Calculated properties

According to PET-OMAD-S (machine-learned potential), sulvanite Cu$_3$NbTe$_4$ (space group P$\bar{4}$3m) has an enthalpy of formation of -0.22 eV per atom.
According to PET-OMAD-S (machine-learned potential), AlBAs$_2$ (space group P$\bar{4}$m2) has an elastic stiffness constant C$_{44}$ of 63.11 GPa, a polycrystalline Poisson's ratio ν (Hill average) of 0.259, an empirical-model Hv of 7.877 GPa, a longitudinal acoustic velocity (polycrystalline average) of 6.096 km/s, an isotropic aggregate V$_S$ of 3.476 km/s and an elastic-constant Debye temperature T$_D$ of 438.5 K.